[DFT-r2SCAN] amorphous phase of In-Ga-Zn-O with 3:1:1 cation stoichiometry, O atom (bonded to 1 In, 1 Ga and 1 Zn; 2.90 Å from the defect) at interstitial H (charge -1; as a hydroxyl; nearest metals Zn at 2.6 Å, In at 2.9 Å, In at 2.9 Å, Ga at 3.0 Å and In at 3.1 Å) (remark: not checked against measurements; a learned potential made the glass; it may ionize in a larger cell; metals trap two of the electrons, and in HSE06 such forms are almost never as stable as charge +1; without the cell's charged background, about 0.2 eV higher per unit of positive charge; with the core hole its sign may differ): initial-state oxygen 1s core-electron binding energy minus its mean value in the film without defects = -0.02 eV, O 1s BE shift (initial state only, same atom, defective minus pristine) = -0.02 eV
[DFT-r2SCAN] amorphous phase of In-Ga-Zn-O with 2:1:3 cation stoichiometry, O atom (bonded to 4 Zn; 3.04 Å from the defect) at interstitial H (charge -1; as H on metal; nearest metals Zn at 1.7 Å, Ga at 1.8 Å, In at 2.6 Å, Ga at 3.0 Å and Zn at 3.0 Å) (remark: not checked against measurements; a learned potential made the glass; usually not the lowest form at this charge; without the cell's charged background, about 0.2 eV higher per unit of positive charge; with the core hole its sign may differ): initial-state oxygen 1s core-electron binding energy minus its mean value in the film without defects = -0.06 eV, O 1s BE shift (initial state only, same atom, defective minus pristine) = 0.10 eV